Simulation summary

crystal  symmetry  system  theory  result
monoclinic AuCaO2  C2/m  -  mBJ  hole conductivity effective mass (directional harmonic mean) 0.751 m_e
orthorhombic Cu2SiS3  Cmc21  biaxially strained by -1% in the (001) plane  r²SCAN  lowest zone-center optical phonon frequency (negative if imaginary) 70.78 cm^-1
tetragonal AlCo3  I4/mmm  -  HSEsol  magnetic moment 1.30 Bohr magnetons per atom
tetragonal ordered In0.4Al0.6P0.2As0.8  I-4m2  -  r2SCAN+D3(BJ)-ATM  hole conductivity effective mass (directional harmonic mean) 0.218 m_e